Calculated properties

Formula & Case & Method & Remark & Hole effective mass from the plasma frequency [m0] & Plasma energy E$_{p}$ without background dielectric screening [eV] \\
\hline
SiGe (F-43m) with V on 3.12% of the Si sites (7.3×10²⁰ cm⁻³) & ordered alloy, periodic array of neutral dopants, at the undoped r2SCAN lattice, no spin-orbit coupling & HSE06 on r2SCAN geometries & this method missed its lab check & 0.436 & 1.52 \\
Ge-doped GaP (F-43m, 6.25% of P sites substituted, 1.5×10²¹ cm⁻³) & periodically repeated neutral dopants, lattice constants fixed at the undoped r2SCAN values, no SOC & HSE06 on r2SCAN geometries & this method missed its lab check; the mass is rough, as the band is strongly mixed & 0.457 & 2.16 \\
GaAs (space group F-43m) doped with 6.9×10²⁰ cm⁻³ Mn occupying 3.12% of the Ga sublattice & periodic impurity array (q = 0), undoped r2SCAN latt. params., site sym. -43m, w/o SOC & TASK on r2SCAN geometries & the same calculation in HSE06 missed its lab check & 0.437 & 1.47 \\
Ge-doped BAs (F-43m, 6.25% of As sites substituted, 2.3×10²¹ cm⁻³) & periodically repeated neutral dopants, lattice constants fixed at the undoped r2SCAN values, no SOC & LAK on r2SCAN geometries & the same calculation in HSE06 missed its lab check & 0.394 & 2.83 \\
beryllium-doped c-BN (F-43m) (Be on 1.56% of B sites, 1.3×10²¹ Be atoms per cm³) & periodically repeated neutral dopants, lattice constants fixed at the undoped r2SCAN values, no SOC & r²SCAN & the same calculation in HSE06 missed its lab check & 0.766 & 1.55 \\
BP (space group F-43m) doped with 6.7×10²⁰ cm⁻³ Ge occupying 1.56% of the P sublattice & periodically repeated neutral dopants, lattice constants fixed at the undoped r2SCAN values, no SOC & LAK on r2SCAN geometries & the same calculation in HSE06 missed its lab check & 0.429 & 1.47 \\